distorted, bare (100) slab of cubic TaN, surface Ta atom (bonded to 5 N, and to N of the adsorbate; 0.5 Å below the adsorbate-free surface's top heavy atom; one of 2 alike) beside intact adsorbed Sn(NMe2)4, coverage 0.65 per nm²; PBEsol ΔSCF on r2SCAN+rVV10 geometries (remark: its lab check passed, but had no case like this; the thin slab distorts; the surface is metastable, as it has a lower form; the slab is probably too thin, so it may be 0.4 eV off; at best metastable, as a reacted form is lower); Ta 4f7/2 chemical shift referenced to the substrate's own Ta 4f7/2 line: -0.18 eV